Ti3Pt [Pm-3n]; PET-OMat-S (machine-learned potential); E<sub>form</sub> -0.66 eV/atom
Sc4Hf2TlIn [P4/mmm], 1 + 1 superlattice; PET-OMat-S (machine-learned potential); E<sub>form</sub> -0.19 eV/atom
Sc<sub>2</sub>AgMg [Cmcm]; MACE-MPA-0 (machine-learned potential); E<sub>form</sub> -0.14 eV/atom
Hf<sub>2</sub>RuRh [P4/mmm], 2/2 superlattice; DFT (PBEsol); E<sub>form</sub> -0.79 eV/atom
LaTa2Sn2 [I4/mmm]; r2SCAN meta-GGA; E<sub>form</sub> -0.29 eV/atom
MoGeO<sub>2</sub> [R-3m]; BEEF-vdW (remark: doubtful: it includes the strain energy of another functional's geometry); E<sub>form</sub> -1.20 eV/atom
TiNbMoRu<sub>4</sub>Ag [P4/mmm], 1/1 superlattice; rSCAN (remark: doubtful: it includes the strain energy of another functional's geometry); E<sub>form</sub> -0.12 eV/atom
BaSrMgZnN [Pmm2], 2 + 2 superlattice; DFT (PBEsol); E<sub>form</sub> -0.31 eV/atom
AgHfZrPd [P4mm]; MS-PBEl (remark: doubtful: it includes the strain energy of another functional's geometry); E<sub>form</sub> -0.44 eV/atom
CsKCAs<sub>2</sub> [Cm], 1/1 superlattice; DFT-LDA (remark: doubtful: it includes the strain energy of another functional's geometry); E<sub>form</sub> 0.12 eV/atom
Sc<sub>2</sub>BiSb [P3m1], 4/4 superlattice; MACE-MPA-0 (machine-learned potential); E<sub>form</sub> -0.81 eV/atom
LaBrClI [P-1], 2/2 superlattice; MACE-MPA-0 (machine-learned potential); E<sub>form</sub> -2.16 eV/atom